Simulation summary

Q: What does PBEsol give for (La, Cl)-codoped Hf0.5Zr0.5O2 in the antipolar Pbca structure (6.25% cation and 3.12% anion substitution, respectively) (σ = 0, single SQS configuration, Hf15Zr15La2O62Cl2) (remark: not checked against measurements)?
A: The shortest pseudocubic lattice parameter is 5.070 angstrom, the bpc (apc ≤ bpc ≤ cpc) is 5.124 angstrom and the longest pseudocubic lattice parameter is 5.296 angstrom.